Computed values

1. HgNi (Pm-3m, #221): PET-OMat-S (machine-learned potential) (remark: without LO-TO splitting) highest-frequency Γ mode without LO–TO splitting 170 1/cm
2. AsSSi (P-1, #2), +2.4% uniaxial strain along [100]: rev-vdW-DF2 (remark: without LO-TO splitting) highest-frequency Γ mode without LO–TO splitting 517 1/cm